- m-ZrO2 (010) slab in vacuum (P21/c, 6 cation layers), at +3% biaxial strain, bare: r2SCAN+rVV10 (remark: not checked against measurements) σ11 for bulk material strained to match the film (axis 1 along the 5.28 Å in-plane cell edge, tension positive) 8.53 GPa, transverse in-plane stress in an equally strained bulk crystal (⊥ to the cell's 5.28 Å side, tension taken as positive) 6.73 GPa, magnitude of the in-plane shear stress along the 5.28 Å cell edge in the bulk crystal at the same strain 1.05 GPa, tensile (+) or compressive (−) surface stress along the cell's 5.28 Å axis 3.69 N/m, surface stress ⊥ 5.28 Å cell edge (+ tensile, − compressive) 7.93 N/m, magnitude of the surface shear stress along the 5.28 Å cell edge 0.35 N/m